Relaxed structures from a DFT study of the reaction Si-H* + AlH3(NMe3) → Si-AlH2(NMe3)* + H2 (ligand exchange on a hydrogen-ended surface) on Si(100)-(2×1), with one H on each dimer atom

They can include metastable forms, forms that only their symmetry keeps from distorting, and reference structures, such as a clean host or a free molecule. Many lattices were held, and may come from another functional. Learned potentials proposed many of the starting structures, and made any amorphous part.

A slab (1 Al, 3 C, 36 H, 1 N and 56 Si atoms), relaxed in r2SCAN+rVV10 with the first 32 atoms held:
97
Lattice="10.8715 0 0 0 10.8715 0 0 0 27.5" pbc="T T F"
H 0.806 0.806 6.005
H 6.239 0.804 6
H 1.912 1.912 6.005
H 7.35 1.914 6
H 3.524 3.524 6.005
H 8.957 3.522 6
H 4.63 4.63 6.005
H 10.068 4.632 6
H 0.804 6.239 6
H 6.242 6.242 6.005
H 7.348 7.348 6.005
H 1.914 7.35 6
H 3.522 8.957 6
H 8.959 8.959 6.005
H 4.632 10.068 6
H 10.066 10.066 6.005
Si 0 0 6.928
Si 5.436 0 6.928
Si 2.718 2.718 6.928
Si 8.154 2.718 6.928
Si 0 5.436 6.928
Si 5.436 5.436 6.928
Si 2.718 8.154 6.928
Si 8.154 8.154 6.928
Si 4.077 1.359 8.287
Si 9.513 1.359 8.287
Si 1.359 4.077 8.287
Si 6.795 4.077 8.287
Si 4.077 6.795 8.287
Si 9.513 6.795 8.287
Si 1.359 9.513 8.287
Si 6.795 9.513 8.287
Si 8.13 0.026 9.641
Si 5.461 2.695 9.642
Si 10.848 2.74 9.643
Si 8.178 5.408 9.64
Si 2.696 5.459 9.641
Si 0.023 8.133 9.641
Si 5.412 8.176 9.641
Si 2.739 10.849 9.641
Si 1.357 1.357 10.916
Si 4.08 4.077 10.913
Si 6.794 6.788 10.909
Si 9.516 9.52 10.913
Si 6.799 1.364 11.084
Si 9.508 4.069 11.083
Si 1.36 6.796 11.078
Si 4.076 9.514 11.078
Si 10.865 0.009 12.241
Si 2.721 2.716 12.222
Si 5.441 5.429 12.234
Si 8.154 8.153 12.21
Si 5.434 0.005 12.474
Si 8.155 2.715 12.5
Si 0 5.431 12.47
Si 2.716 8.157 12.478
Si 4.001 1.437 13.719
Si 1.433 3.996 13.708
Si 6.717 4.146 13.74
Si 4.15 6.719 13.713
Si 9.44 6.874 13.697
Si 6.869 9.434 13.695
Si 1.283 9.592 13.721
Si 9.587 1.287 13.754
Si 2.215 0.508 14.941
Si 0.519 2.215 14.948
Si 4.917 3.227 14.944
Si 3.217 4.929 14.926
Si 7.644 5.964 14.908
Si 5.938 7.656 14.922
Si 10.366 8.651 14.929
Si 8.657 10.34 14.92
H 2.601 0.133 16.334
H 8.139 2.522 16.267
H 0.192 2.619 16.344
H 5.256 2.849 16.346
H 2.835 5.307 16.321
H 8.039 5.644 16.31
H 5.579 8.029 16.324
H 10.726 8.263 16.326
H 8.23 10.628 16.324
H 9.353 4.47 17.641
Al 8.19 1.72 17.667
H 6.916 4.431 17.742
H 6.842 0.993 18.142
H 9.592 1.056 18.078
C 9.392 4.134 18.677
H 10.29 3.532 18.822
C 6.972 4.093 18.777
N 8.205 3.301 18.961
H 6.109 3.462 18.992
H 9.417 5.005 19.343
H 6.973 4.964 19.445
C 8.271 2.795 20.345
H 7.399 2.168 20.537
H 9.174 2.194 20.463
H 8.287 3.63 21.055

A slab (1 Al, 3 C, 36 H, 1 N and 56 Si atoms), relaxed in r2SCAN+rVV10 with the first 32 atoms held:
97
Lattice="10.8715 0 0 0 10.8715 0 0 0 27.5" pbc="T T F"
H 0.806 0.806 6.005
H 6.239 0.804 6
H 1.912 1.912 6.005
H 7.35 1.914 6
H 3.524 3.524 6.005
H 8.957 3.522 6
H 4.63 4.63 6.005
H 10.068 4.632 6
H 0.804 6.239 6
H 6.242 6.242 6.005
H 7.348 7.348 6.005
H 1.914 7.35 6
H 3.522 8.957 6
H 8.959 8.959 6.005
H 4.632 10.068 6
H 10.066 10.066 6.005
Si 0 0 6.928
Si 5.436 0 6.928
Si 2.718 2.718 6.928
Si 8.154 2.718 6.928
Si 0 5.436 6.928
Si 5.436 5.436 6.928
Si 2.718 8.154 6.928
Si 8.154 8.154 6.928
Si 4.077 1.359 8.287
Si 9.513 1.359 8.287
Si 1.359 4.077 8.287
Si 6.795 4.077 8.287
Si 4.077 6.795 8.287
Si 9.513 6.795 8.287
Si 1.359 9.513 8.287
Si 6.795 9.513 8.287
Si 8.129 0.023 9.643
Si 5.462 2.691 9.641
Si 10.848 2.741 9.64
Si 8.177 5.41 9.644
Si 2.694 5.46 9.639
Si 0.019 8.134 9.641
Si 5.415 8.176 9.642
Si 2.745 10.848 9.642
Si 1.359 1.358 10.909
Si 4.078 4.076 10.906
Si 6.8 6.798 10.916
Si 9.51 9.514 10.918
Si 6.794 1.356 11.086
Si 9.508 4.067 11.084
Si 1.356 6.797 11.075
Si 4.085 9.515 11.082
Si 10.869 0.007 12.225
Si 2.717 2.721 12.218
Si 5.439 5.431 12.218
Si 8.148 8.163 12.238
Si 8.158 2.701 12.494
Si 10.866 5.437 12.47
Si 2.717 8.16 12.47
Si 5.441 10.87 12.496
Si 9.575 1.243 13.74
Si 3.992 1.442 13.716
Si 1.426 4 13.702
Si 6.714 4.145 13.716
Si 4.146 6.713 13.698
Si 9.438 6.873 13.713
Si 1.281 9.595 13.707
Si 6.892 9.45 13.751
Si 2.193 0.519 14.927
Si 0.493 2.219 14.926
Si 4.914 3.237 14.932
Si 3.212 4.934 14.919
Si 7.647 5.936 14.923
Si 5.939 7.633 14.91
Si 10.362 8.671 14.917
Si 8.645 10.364 15.055
H 5.701 0.208 16.192
H 2.568 0.139 16.324
H 4.97 0.064 16.252
H 0.149 2.623 16.32
H 5.285 2.878 16.332
H 2.836 5.321 16.314
H 8.014 5.568 16.327
H 5.543 7.963 16.315
H 10.8 8.248 16.284
Al 8.658 0.351 17.375
H 8.15 8.165 17.479
H 7.71 1.592 17.723
H 10.191 0.399 17.839
H 6.141 9.431 17.779
C 8.519 8.51 18.446
H 9.607 8.564 18.412
C 6.495 9.79 18.744
N 7.972 9.854 18.73
H 6.093 10.788 18.924
H 8.207 7.802 19.224
H 6.158 9.103 19.529
C 8.445 10.305 20.058
H 9.534 10.339 20.058
H 8.057 0.435 20.253
H 8.091 9.617 20.833

A slab (1 Al, 3 C, 36 H, 1 N and 56 Si atoms), relaxed in r2SCAN+rVV10 with the first 32 atoms held:
97
Lattice="10.8715 0 0 0 10.8715 0 0 0 27.5" pbc="T T F"
H 0.806 0.806 6.005
H 6.239 0.804 6
H 1.912 1.912 6.005
H 7.35 1.914 6
H 3.524 3.524 6.005
H 8.957 3.522 6
H 4.63 4.63 6.005
H 10.068 4.632 6
H 0.804 6.239 6
H 6.242 6.242 6.005
H 7.348 7.348 6.005
H 1.914 7.35 6
H 3.522 8.957 6
H 8.959 8.959 6.005
H 4.632 10.068 6
H 10.066 10.066 6.005
Si 0 0 6.928
Si 5.436 0 6.928
Si 2.718 2.718 6.928
Si 8.154 2.718 6.928
Si 0 5.436 6.928
Si 5.436 5.436 6.928
Si 2.718 8.154 6.928
Si 8.154 8.154 6.928
Si 4.077 1.359 8.287
Si 9.513 1.359 8.287
Si 1.359 4.077 8.287
Si 6.795 4.077 8.287
Si 4.077 6.795 8.287
Si 9.513 6.795 8.287
Si 1.359 9.513 8.287
Si 6.795 9.513 8.287
Si 8.127 0.024 9.641
Si 5.458 2.694 9.641
Si 10.85 2.741 9.642
Si 8.177 5.414 9.641
Si 2.695 5.457 9.641
Si 0.022 8.13 9.641
Si 5.413 8.178 9.642
Si 2.744 10.848 9.642
Si 1.366 1.362 10.913
Si 4.075 4.073 10.915
Si 6.796 6.797 10.914
Si 9.507 9.511 10.911
Si 6.789 1.356 11.082
Si 9.513 4.077 11.079
Si 1.36 6.794 11.078
Si 4.081 9.515 11.084
Si 2.726 2.712 12.24
Si 5.435 5.435 12.222
Si 8.147 8.16 12.234
Si 0.002 10.87 12.213
Si 5.434 0.001 12.496
Si 8.148 2.719 12.473
Si 0.003 5.435 12.478
Si 2.723 8.151 12.476
Si 9.593 1.285 13.697
Si 4.006 1.434 13.748
Si 1.439 4.003 13.72
Si 6.713 4.151 13.713
Si 4.154 6.715 13.715
Si 9.437 6.87 13.713
Si 6.864 9.437 13.739
Si 1.283 9.587 13.703
Si 2.192 0.508 14.923
Si 0.499 2.213 14.927
Si 3.227 4.932 14.942
Si 7.647 5.938 14.925
Si 5.942 7.634 14.939
Si 10.372 8.659 14.925
Si 8.677 10.366 14.914
Si 4.932 3.234 14.951
H 2.493 0.101 16.33
H 0.113 2.577 16.323
H 5.329 2.891 16.347
H 2.848 5.321 16.333
H 8.026 5.566 16.323
H 5.556 7.968 16.339
H 10.745 8.294 16.325
H 5.3 10.837 16.321
H 8.348 10.764 16.314
H 7.207 9.476 17.748
Al 4.474 10.776 17.704
H 7.254 1.022 17.913
H 3.701 9.411 18.038
H 3.832 1.28 18.225
H 6.162 8.538 18.835
C 6.808 9.414 18.761
C 6.864 0.955 18.93
N 6.012 10.626 19.044
H 6.26 1.839 19.139
H 7.636 9.326 19.476
H 7.699 0.9 19.639
C 5.448 10.542 20.405
H 4.81 9.66 20.472
H 4.848 0.56 20.598
H 6.253 10.472 21.147

A slab (1 Al, 3 C, 36 H, 1 N and 56 Si atoms), relaxed in r2SCAN+rVV10 with the first 32 atoms held:
97
Lattice="10.8715 0 0 0 10.8715 0 0 0 27.5" pbc="T T F"
H 0.806 0.806 6.005
H 6.239 0.804 6
H 1.912 1.912 6.005
H 7.35 1.914 6
H 3.524 3.524 6.005
H 8.957 3.522 6
H 4.63 4.63 6.005
H 10.068 4.632 6
H 0.804 6.239 6
H 6.242 6.242 6.005
H 7.348 7.348 6.005
H 1.914 7.35 6
H 3.522 8.957 6
H 8.959 8.959 6.005
H 4.632 10.068 6
H 10.066 10.066 6.005
Si 0 0 6.928
Si 5.436 0 6.928
Si 2.718 2.718 6.928
Si 8.154 2.718 6.928
Si 0 5.436 6.928
Si 5.436 5.436 6.928
Si 2.718 8.154 6.928
Si 8.154 8.154 6.928
Si 4.077 1.359 8.287
Si 9.513 1.359 8.287
Si 1.359 4.077 8.287
Si 6.795 4.077 8.287
Si 4.077 6.795 8.287
Si 9.513 6.795 8.287
Si 1.359 9.513 8.287
Si 6.795 9.513 8.287
Si 8.131 0.02 9.642
Si 5.46 2.691 9.641
Si 10.848 2.743 9.64
Si 8.177 5.414 9.642
Si 2.692 5.459 9.64
Si 0.021 8.13 9.643
Si 5.415 8.177 9.641
Si 2.744 10.847 9.641
Si 1.36 1.36 10.907
Si 4.075 4.075 10.908
Si 6.798 6.797 10.916
Si 9.509 9.509 10.918
Si 6.795 1.354 11.082
Si 9.513 4.078 11.081
Si 1.358 6.795 11.081
Si 4.082 9.512 11.081
Si 0.001 0.003 12.219
Si 2.719 2.716 12.224
Si 5.432 5.435 12.217
Si 8.153 8.153 12.244
Si 8.155 2.714 12.475
Si 10.869 5.438 12.485
Si 2.721 8.153 12.475
Si 5.443 10.865 12.49
Si 9.589 1.279 13.713
Si 4 1.433 13.718
Si 1.436 3.998 13.716
Si 6.716 4.152 13.701
Si 4.159 6.72 13.711
Si 9.439 6.873 13.738
Si 6.876 9.431 13.749
Si 1.283 9.59 13.703
Si 2.208 0.503 14.931
Si 0.507 2.207 14.93
Si 4.931 3.227 14.926
Si 3.228 4.93 14.925
Si 7.636 5.933 14.932
Si 10.382 8.669 14.943
Si 5.936 7.636 14.957
Si 8.676 10.368 14.952
H 2.582 0.123 16.326
H 0.129 2.585 16.325
H 5.311 2.857 16.323
H 2.852 5.306 16.323
H 8.003 5.482 16.308
H 5.514 7.989 16.343
H 10.831 8.297 16.314
H 8.304 10.802 16.333
H 8.17 8.139 16.935
H 9.755 6.182 17.773
Al 8.438 8.821 18.367
H 7.457 5.984 18.47
H 9.794 9.659 18.52
H 0.025 7.147 18.733
C 10.045 6.467 18.786
H 7.145 9.339 19.159
H 10.322 5.571 19.354
N 8.912 7.157 19.438
C 7.742 6.256 19.488
H 6.911 6.778 19.963
H 7.984 5.349 20.054
C 9.293 7.556 20.807
H 10.15 8.229 20.755
H 8.456 8.08 21.272
H 9.552 6.674 21.404

A slab (1 Al, 3 C, 36 H, 1 N and 56 Si atoms), relaxed in r2SCAN+rVV10 with the first 32 atoms held:
97
Lattice="10.8715 0 0 0 10.8715 0 0 0 27.5" pbc="T T F"
H 0.806 0.806 6.005
H 6.239 0.804 6
H 1.912 1.912 6.005
H 7.35 1.914 6
H 3.524 3.524 6.005
H 8.957 3.522 6
H 4.63 4.63 6.005
H 10.068 4.632 6
H 0.804 6.239 6
H 6.242 6.242 6.005
H 7.348 7.348 6.005
H 1.914 7.35 6
H 3.522 8.957 6
H 8.959 8.959 6.005
H 4.632 10.068 6
H 10.066 10.066 6.005
Si 0 0 6.928
Si 5.436 0 6.928
Si 2.718 2.718 6.928
Si 8.154 2.718 6.928
Si 0 5.436 6.928
Si 5.436 5.436 6.928
Si 2.718 8.154 6.928
Si 8.154 8.154 6.928
Si 4.077 1.359 8.287
Si 9.513 1.359 8.287
Si 1.359 4.077 8.287
Si 6.795 4.077 8.287
Si 4.077 6.795 8.287
Si 9.513 6.795 8.287
Si 1.359 9.513 8.287
Si 6.795 9.513 8.287
Si 8.131 0.023 9.643
Si 5.459 2.694 9.643
Si 10.847 2.741 9.64
Si 8.177 5.412 9.641
Si 2.694 5.459 9.642
Si 0.022 8.131 9.643
Si 5.413 8.178 9.64
Si 2.741 10.848 9.641
Si 1.356 1.358 10.911
Si 4.076 4.076 10.914
Si 6.795 6.796 10.91
Si 9.512 9.512 10.918
Si 6.796 1.358 11.083
Si 9.511 4.074 11.079
Si 1.359 6.795 11.082
Si 4.079 9.513 11.079
Si 10.87 0.003 12.231
Si 2.715 2.715 12.224
Si 5.439 5.437 12.224
Si 8.151 8.152 12.23
Si 8.155 2.716 12.484
Si 10.869 5.432 12.478
Si 2.72 8.156 12.478
Si 5.437 10.869 12.482
Si 9.59 1.284 13.73
Si 3.997 1.431 13.714
Si 1.43 3.996 13.715
Si 6.72 4.156 13.715
Si 4.157 6.722 13.715
Si 9.434 6.864 13.718
Si 6.869 9.433 13.727
Si 1.287 9.591 13.717
Si 2.212 0.508 14.941
Si 0.508 2.21 14.946
Si 4.921 3.23 14.91
Si 3.222 4.931 14.92
Si 7.644 5.939 14.941
Si 5.943 7.644 14.945
Si 10.374 8.651 14.927
Si 8.673 10.35 14.926
H 2.593 0.13 16.335
H 0.137 2.59 16.341
H 5.289 2.859 16.3
H 2.855 5.3 16.322
H 8.02 5.558 16.335
H 5.562 8.018 16.339
H 10.746 8.28 16.325
H 8.334 10.678 16.343
H 7.864 2.352 17.239
H 5.873 0.461 17.358
Al 7.18 1.123 18.014
H 4.588 2.667 18.537
H 5.907 3.852 18.463
H 8.14 0.16 18.87
C 5.379 3.15 19.111
N 6.326 2.126 19.591
H 7.926 3.483 19.724
H 4.841 0.662 19.844
H 4.939 3.691 19.959
C 5.614 1.151 20.438
C 7.4 2.776 20.367
H 8.103 2.015 20.709
H 6.322 0.398 20.789
H 6.979 3.307 21.23
H 5.154 1.655 21.298
